Simulation summary

LDA gives In2GaAlO4 [P-3m1] (remark: doubtful: it includes the strain energy of another functional's geometry) an energy of formation of -2.1 eV/atom.
Experiment gives Ta2O5 (phase not stated) a formation enthalpy of -2090 kJ/mol (298 K). LDA gives Ta$_{2}$O$_{5}$ (tantalum oxide) [Pmmn, No. 59] (remark: doubtful: it includes the strain energy of another functional's geometry) an energy of formation of -3.1 eV/atom.
PBE gives Ti3RuNi2As3 [Amm2] an energy of formation of -0.7 eV/atom.
vdW-DF gives AlB$_{3}$N$_{4}$ [Imm2, No. 44] (remark: doubtful: it includes the strain energy of another functional's geometry) an energy of formation of -1.1 eV/atom.
LDA gives Cs$_{2}$LiBiCl$_{6}$ (cesium lithium bismuth chloride) [P4/mmm, No. 123] an energy of formation of -1.7 eV/atom.
PBE predicts that MnCoB$_{8}$ (manganese cobalt boride) [P2/m, No. 10] has an energy of formation of -0.2 eV/atom.
PET-MAD-S 1.6 (machine-learned potential) predicts that Sn$_{2}$CdTe$_{3}$ (tin cadmium telluride) [P$\bar{3}$m1, No. 164] has an energy of formation of -0.3 eV/atom.
PBEsol predicts that Na2TaNbO6 [Pmm2] has an energy of formation of -2.6 eV/atom.